compound; case; theory; remark; transition level above valence band of bixbyite In2O3 (+1/0) [eV]; transition level below conduction band of bixbyite In2O3 (+1/0) [eV]; transition level above valence band of amorphous Al2O3 (+1/0) [eV]; transition level below conduction band of amorphous Al2O3 (+1/0) [eV]; transition level above valence band of bixbyite In2O3 (0/-2) [eV]; transition level below conduction band of bixbyite In2O3 (0/-2) [eV]
oxygen interstitial (O_i) in the vicinity of the bixbyite In₂O₃(001)–amorphous Al₂O₃ interface; in amorphous Al₂O₃, 0.4 Å away from interface 2, relaxed coordination 2 × Al + 1 × In in charge state +2 and 4 × Al in charge state -2; HSE06; "one site in one model; the defect moves or rebonds away from this site; its depth differs with its charge; this method missed its lab check"; 1.06; 1.54; 0.67; 4.77; 2.44; 0.16